{"compound": "Nb3GaC", "space_group": "Cmcm", "method": "PET-OMat-S (machine-learned potential)", "atomic volume [Å³ per atom]": 15.1}
{"compound": "ScRuIn (110) surface", "space_group": "I4mm, tetragonal", "system": "film thickness 4.7 Å", "method": "PBEsol", "work function [eV]": 4.12}